Calculated properties

Zn2Sn2Bi3As in C2 by PET-MAD-S 1.6 (machine-learned potential) => shear modulus (Hill average) 21.13 GPa, Young's modulus (Hill average) 54.33 GPa, highest zone-centre vibration of the computed cell 220.3 cm⁻¹, Poisson's ratio (Hill average) 0.286, longitudinal speed of sound in a polycrystal 3.189 km/s, transverse speed of sound in a polycrystal 1.746 km/s
ordered AlP0.2As0.2Sb0.6 in Imm2, orthorhombic by SevenNet-l3i5+D3(BJ) (machine-learned potential) => bulk modulus 66 GPa
ordered W0.25Mo0.75Se2 in P-6m2, hexagonal by r2SCAN+D3(BJ) => volume 20.5 Å³/atom
Na5F4Br in I4/m by r2SCAN+D3(BJ) => volume 14.9 Å³/atom